DFT results

| formula | symmetry | case | theory | result | measured |
|---|---|---|---|---|---|
| Zr3O | R-3c | +1.5% [11-20] uniaxial strain | SCAN+rVV10 | calculated E_g 0.0 eV | - |
| Hg2CdS2Se | R3m | - | GAM | ΔH_f -0.2 eV per atom | - |
| GaAl3Sb4 | P-43m | - | GLLB-SC | average electron effective mass 0.12 m_e | - |
| Zn4Au2Sc3 | C2/m | - | SevenNet-0 (machine-learned potential) | ΔH_f -0.6 eV per atom | - |
| TcAg2F6 | P-3m1 | - | RPA@r2SCAN | ΔH_f -1.6 eV per atom | - |
| Co7Nb2 | C2/m | - | MACE-MPA-0 (machine-learned potential) | atomic volume 12 Å³/atom | - |
| Li2SnGeSe4 | I-42m | - | AM05 | lowest optical phonon frequency at Γ (imaginary shown as negative) -52.06 cm⁻¹ | - |
| Hg2Mn2MgTe5 | Cm | without spin polarization | r2SCAN | atomic volume 30 Å³/atom | - |
| Pt3Fe | I4/mmm | -0.75% (001) biaxial strain | PBEsol | net spin moment 0.9 μB/atom | unstrained Pt3Fe (disordered, Fm-3m): saturation moment per atom 1 μB (disordered by plastic deformation, 24.9 at.% Fe) |
| CrRbSe2O8 | P-3 | up-up-down spin configuration | HSE06 | net spin moment 0.1 μB/atom | - |
| Ce2O2Cl5 | Cmmm | - | MACE-MPA-0 (machine-learned potential) | lowest optical phonon frequency at Γ (imaginary shown as negative) 21.13 cm⁻¹ | - |
| Li7Rh | Fm-3m | [001]–[110] shear strain: +2.25% | LDA | DOS within ~0.2 eV of E_F 0.402 states/eV per atom; elastic strain energy 0.484 meV atom⁻¹; shear stress 0.467 GPa | - |